DFT results

According to r2SCAN+rVV10, the etch step *ZrF4 + *O + HF(g) + HF(g) → *ZrF4-F + *O-H + HF(g) (HF splitting its H-F bond over ZrF4 and O, with a second HF as the proton's relay) on fluorinated monoclinic ZrO2(-111), with 18.0 F per nm² (at a site with one Zr that starts bonded to O at 1.97, O at 1.99, O at 2.24, F at 2.02, F at 2.07, F at 2.16 and F at 2.36 Å, 1.33 nm² cell) (remark: the surface is metastable, as it has a lower form; charges from the smooth valence density) has an atoms-in-molecules charge on the reacting zirconium atom in the transition structure of 2.80 e and an atoms-in-molecules charge on the reacting oxygen atom in the transition structure of -1.34 e.